zinc selenide (ZnSe), Li–Li defect pair (Li<sub>Zn</sub>–Li<sub>Zn</sub>), Cs-symmetric defect, net charge 0 by RPBE at r²SCAN's lattice => average Li–Se bond length over 2 neighbors, defect's Li with the shorter nearest-Se distance, 64-site supercell, single k-point 2.348 Å, mean distance from Li to 3 Se neighbours for the defect's Li with the longer distance to its nearest Se, 64-site cell, one k-point 2.439 Å